compound; space group; system; functional; result
KCNSe; P2_1/c; (010) surface, 11.2 Å thick; DFT (LDA); calculated energy band gap 3.41 eV
NaSr2RuO6; P21/c; -; HISS; "calculated energy separation between the highest filled and lowest empty states 1.721 eV; max. atomic spin moment m_s 0.546 μ_B"